Calculations on a (010)-oriented PtHfSi2 surface [Pmc2_1] (slab thickness = 6.8 Å) with optB88-vdW yield a WF of 3.66 eV.
Calculations on a (110)-oriented NiPdGeSi surface [Pmm2] (slab thickness = 4.6 Å) with DFT-PBEsol yield a WF of 4.78 eV.
Calculations on a (100)-oriented Al4ZnNi surface [I422] (slab thickness = 12.1 Å) with DFT (LDA) yield a WF of 4.31 eV.
Calculations on a film, in (0001) orientation, of Cu (ca. 10 Å thick, outermost copper exchanged for cobalt) with DFT (LDA) yield a WF of 5.47 eV.
Calculations on a two-dimensional crystal of ZrHfSe2Te2 [P2/m] (layer count 1) with DFT-r2SCAN yield a WF of 5.04 eV.
Calculations on a (101)-oriented ThCr2Si2-type Rh2BaAs2 surface (slab thickness = 7.7 Å) with DFT-r2SCAN yield a WF of 3.77 eV.
With DFT-PBEsol, we obtain for the (100) surface of TiW [Cmmm] (9.4 Å film) a WF of 3.90 eV.
Calculations on a (001)-oriented PdTe2 surface [Pa-3] (slab thickness = 10.0 Å) with DFT-PBE yield a WF of 4.55 eV.
Calculations on a (100)-oriented V2SeS surface [Pmmn] (slab thickness = 6.4 Å) with DFT-PBEsol yield a WF of 4.39 eV.
Calculations on a (11-20)-oriented TiS surface [P-6m2] (slab thickness = 11.3 Å) with DFT-r2SCAN yield a WF of 3.47 eV.
In experiments on Ag (fcc, Fm-3m), the work function is 4.3 eV. With PW91, we obtain for a (0001)-oriented 2H-Ag surface (slab thickness = 4.8 Å) a WF of 4.54 eV.
With DFT-PBEsol, we obtain for a chlorine-on-selenium substitution (Cl_Se) (next to 1 Pt and 2 Zr) in a sheet of PtZrS2Se2 (25% Cl doping) (remark: doubtful) a WF of 5.83 eV.
Calculations on the (110) surface of CsCl-type RuSi [Pm-3m] (16.6 Å film) with DFT-PBE yield a WF of 4.94 eV.
Calculations on a (10-10)-oriented AlCd surface [R-3m] (slab thickness = 5.1 Å) with DFT-PBEsol yield a WF of 4.04 eV.
Calculations on a (001)-oriented TiHf2CN2 surface [I4/mmm] (slab thickness = 20.6 Å) with r2SCAN+SOC yield a WF of 2.26 eV.
Calculations on the (111) surface of Zr3Cd [Pm-3m] (5.1 Å film) with DFT-PBEsol yield a WF of 4.02 eV.